Calculated properties

Ta$_{2}$Ti$_{2}$Cu$_{3}$ (space group P3m1) by HSE06 → density of states N(E) averaged over approximately E$_{F}$ ± 0.4 eV 0.819 states/eV per atom, shear modulus (VRH average) 54.32 GPa, Young's modulus (Voigt–Reuss–Hill average) 146.3 GPa, highest Gamma-point phonon wavenumber of the calculated cell 341.1 1/cm, Poisson's ratio ν$_{H}$ in the Hill approximation 0.347, aggregate compressional wave velocity V$_{P}$ 4.738 km/s
TiCrAs (space group P-62m), neutral Cr-on-As antisite (next to 3 Cr and 6 Ti), 27-atom cell by HSE06 → density of states N(E) averaged over approximately E$_{F}$ ± 0.4 eV 0.273 states/eV per atom
Ba$_{2}$BiNbO$_{6}$ (space group R3), neutral vacant oxygen site (3-fold site), 30-atom supercell, referenced to the pure elements by LDA (remark: doubtful: it includes the strain energy of another functional's geometry) → formation enthalpy 4.21 eV
ordered Ga$_{0.7}$Al$_{0.3}$ (space group C2/m), (110) surface plane, 15.3 Å slab by r2SCAN → density of states N(E) averaged over approximately E$_{F}$ ± 0.2 eV 0.384 states/eV per atom